Computed values

[DFT-r2SCAN] YAl2 (Fd-3m), neutral Al vacancy, 24-atom cell: average displacement of first-nearest-neighbor atoms away from the defect site = -0.018 Å, maximum host-atom displacement Δr_max = 0.035 Å